Simulation summary

Q: What does DFT (PBEsol) give for Bi substituting for Te in wurtzite BeTe (space group P63mc) (5.56% Bi)?
A: The unit cell dimension a is 3.945 Å, the length of lattice vector c is 6.560 Å, the mean dopant–neighbour distance over the 4 closest atoms is 2.474 Å and the lattice volume change on a per-atom basis is 0.161 %.

Q: What does DFT (PBEsol) give for RuRhCoAl$_3$ (space group Amm2)?
A: The unit cell dimension a is 2.950 Å, the b is 4.130 Å, the length of lattice vector c is 12.37 Å, the ρ is 7.575 g/cm^3, the nearest-neighbor distance averaged over all atoms is 2.504 Å and the shortest interatomic distance d$_{min}$ is 2.492 Å.

Q: What does DFT (PBEsol) give for ZrTi$_5$N$_6$ (space group P-3m1)?
A: The unit cell dimension a is 3.014 Å and the length of lattice vector c is 14.80 Å.

Task: estimate the DFT (r2SCAN) result for ZrNb$_2$ (space group P-6m2).
Answer: unit cell dimension a 4.937 Å, length of lattice vector c 2.784 Å, ρ 7.827 g/cm^3, nearest-neighbor distance averaged over all atoms 2.784 Å and mean Nb–neighbor distance (11 nearest neighbors) 3.058 Å

Task: estimate the DFT (r2SCAN) result for a Cd atom occupying a Sc lattice site in ScSbO$_4$ (space group I-4) (on 1 of 8 sublattice sites).
Answer: unit cell dimension a 6.028 Å, length of lattice vector c 8.530 Å, mean dopant–neighbour distance over the 4 closest atoms 2.123 Å and lattice volume change on a per-atom basis -3.039 %

Q: What does DFT (PBE) give for Rb2K2OBr2 (space group Imm2)?
A: The unit cell dimension a is 5.264 Å, the b is 5.514 Å and the length of lattice vector c is 17.19 Å.

Q: What does DFT (PBEsol) give for an O atom occupying a N lattice site in ordered Sc$_{0.5}$In$_{0.5}$N (space group R-3m) (on 1 of 14 sublattice sites)?
A: The unit cell dimension a is 3.245 Å, the length of lattice vector c is 15.68 Å, the mean dopant–neighbour distance over the 6 closest atoms is 2.339 Å and the lattice volume change on a per-atom basis is 0.319 %.

Task: estimate the DFT (PBE) result for a Bi atom occupying a Ge lattice site (site 8 of 13) in ordered Sn$_{0.0625}$Ge$_{0.8125}$Si$_{0.125}$ (space group P3m1) (on 1 of 39 sublattice sites).
Answer: unit cell dimension a 4.100 Å, length of lattice vector c 26.96 Å, mean dopant–neighbour distance over the 4 closest atoms 2.803 Å and lattice volume change on a per-atom basis 1.827 %

Task: estimate the DFT (LDA) result for Nb$_2$WVO$_8$ (space group P2/m).
Answer: unit cell dimension a 4.791 Å, b 2.814 Å, length of lattice vector c 9.583 Å, ρ 7.050 g/cm^3, nearest-neighbor distance averaged over all atoms 1.945 Å and β (conventional cell) 90.24 degrees

Q: What does DFT (PBEsol) give for CuO (space group P42/mmc)?
A: The unit cell dimension a is 2.897 Å and the length of lattice vector c is 5.101 Å.

Task: estimate the DFT (PBEsol) result for CsRbAgInBr$_6$ (space group F-43m).
Answer: unit cell dimension a 10.89 Å

Task: estimate the PBE+D3(BJ) result for a S atom occupying a Cl lattice site in ZrPCl (space group P3m1) (+0.8% biaxial strain in the (0001) plane, 1/9 doping).
Answer: unit cell dimension a 3.691 Å, length of lattice vector c 5.817 Å, mean dopant–neighbour distance over the 3 closest atoms 2.583 Å and lattice volume change on a per-atom basis -1.397 %